{"formula": "CoMn", "sg": "Pm-3m", "xc": "HSE06", "density of electronic states g(E) within roughly 0.4 eV on either side of the Fermi level [states/eV per atom]": 0.719, "spin polarization near the Fermi level [%]": -66.76, "highest spin magnetic moment among all atomic sites [Bohr magnetons]": 3.982}
{"formula": "ordered Pd₅Mg₀.₅Zn₀.₅", "sg": "C2/m", "xc": "r2SCAN+SOC", "density of electronic states g(E) within roughly 0.4 eV on either side of the Fermi level [states/eV per atom]": 1.057}
{"formula": "AlCd", "sg": "P3̄m1", "case": "superlattice with 2/2 periodicity", "xc": "HSE12s", "remark": "doubtful: differences from other cells or methods may come from unequal k-meshes, smearings or other settings", "density of electronic states g(E) within roughly 0.4 eV on either side of the Fermi level [states/eV per atom]": 0.306}
{"formula": "Ca₂NbO₃", "sg": "C2/m", "xc": "r2SCAN", "remark": "doubtful: a missing or small moment may come from starting with too little spin, or none", "density of electronic states g(E) within roughly 0.4 eV on either side of the Fermi level [states/eV per atom]": 0.241}
{"formula": "HfMoTi2S8", "sg": "P3m1", "xc": "rVV10", "density of electronic states g(E) within roughly 0.4 eV on either side of the Fermi level [states/eV per atom]": 0.343, "arithmetic mean of the Voigt and Reuss shear moduli [GPa]": 29.85, "VRH Young's modulus [GPa]": 73.05, "elastic modulus C11 [GPa]": 143.9, "elastic modulus C12 [GPa]": 28.37, "elastic modulus C13 [GPa]": 13.23}
{"formula": "bcc tantalum metal", "experimental value": "plasma energy 6.2 eV", "xc": "r2SCAN", "density of electronic states g(E) within roughly 0.4 eV on either side of the Fermi level [states/eV per atom]": 1.287, "orientationally averaged unscreened plasma frequency [eV]": 8.871, "directionally averaged resistivity–mean free path product [10⁻¹⁶ Ω m²]": 4.322}
{"formula": "ordered In₀.₅GaAl₀.₅PN", "sg": "Pmm2", "xc": "SCAN", "density of electronic states g(E) within roughly 0.4 eV on either side of the Fermi level [states/eV per atom]": 0.069}
{"formula": "Mo₂RhAl₉", "sg": "P312", "xc": "HSE06", "density of electronic states g(E) within roughly 0.4 eV on either side of the Fermi level [states/eV per atom]": 0.245}
{"formula": "Ba₂MnCo₃Sb₄", "sg": "C222", "xc": "HSE06", "density of electronic states g(E) within roughly 0.4 eV on either side of the Fermi level [states/eV per atom]": 0.343, "spin polarization near the Fermi level [%]": -10.37, "highest spin magnetic moment among all atomic sites [Bohr magnetons]": 4.101}
{"formula": "ordered Zr₂PSe₀.₅S₁.₅", "sg": "Pm", "xc": "r2SCAN+D3(BJ)", "density of electronic states g(E) within roughly 0.4 eV on either side of the Fermi level [states/eV per atom]": 0.317, "frequency of the highest optical mode at Γ in the computed cell [cm^-1]": 390.1, "enthalpy of mixing ΔH_mix from the R3̄m end members Zr₂PS₂ and Zr₂PSe₂ [meV atom⁻¹]": 0.841}
{"formula": "PtMn", "sg": "P4/mmm", "case": "-1.6% uniaxial deformation along [001]", "experimental value": "unstrained PtMn (P4/mmm): ordered moment 4.3 μB (for Mn, neutron diffraction)", "xc": "r2SCAN+rVV10", "remark": "doubtful: the run may have ended in a false, metastable or unconverged electronic or spin state", "density of electronic states g(E) within roughly 0.4 eV on either side of the Fermi level [states/eV per atom]": 0.326, "highest spin magnetic moment among all atomic sites [Bohr magnetons]": 4.006}
{"formula": "CrWSi₄", "sg": "F222", "xc": "r2SCAN", "density of electronic states g(E) within roughly 0.4 eV on either side of the Fermi level [states/eV per atom]": 0.267, "frequency of the highest optical mode at Γ in the computed cell [cm^-1]": 476.6}
{"formula": "ordered Ta₁.₅Nb₀.₅Rh₂In", "sg": "Amm2", "xc": "optPBE-vdW", "density of electronic states g(E) within roughly 0.4 eV on either side of the Fermi level [states/eV per atom]": 0.729, "enthalpy of mixing ΔH_mix from the I4/mmm end members Ta₂Rh₂In and Nb₂Rh₂In [meV atom⁻¹]": 0.779}
{"formula": "Sn₃SiCGe₃", "sg": "Amm2", "xc": "HSE06", "density of electronic states g(E) within roughly 0.4 eV on either side of the Fermi level [states/eV per atom]": 0.148}
{"formula": "Ti₂Nb₄CN₅", "sg": "P3m1", "xc": "TM", "density of electronic states g(E) within roughly 0.4 eV on either side of the Fermi level [states/eV per atom]": 0.424, "spin polarization near the Fermi level [%]": 6.76, "highest spin magnetic moment among all atomic sites [Bohr magnetons]": 0.518}
{"formula": "MoPb2", "sg": "I4/mcm", "xc": "r2SCAN", "density of electronic states g(E) within roughly 0.4 eV on either side of the Fermi level [states/eV per atom]": 0.556, "frequency of the highest optical mode at Γ in the computed cell [cm^-1]": 183.4}